Crystal & Space group & Functional & Finite-temperature volume V at room temperature (r²SCAN+U, vibrations included) [A^3/atom] \\
\hline
LiNi2FeO4 & I4/mmm & r²SCAN+U, at 300 K with vibrations & 9.11 \\